DFT results

KMnSbI₆ (P312); MACE-MPA-0 (machine-learned potential) (remark: without LO-TO splitting); highest optical phonon frequency at Γ: 157 cm-1
Ca₂Hf₃O₈ (C2/m); r2SCAN; lattice constant a: 11.30 Å; unit-cell edge length b: 6.432 Å; c-axis lattice parameter: 5.366 Å; theoretical density: 6.778 g cm⁻³; average nearest-neighbor distance: 2.099 Å; β (conventional cell): 110.9 deg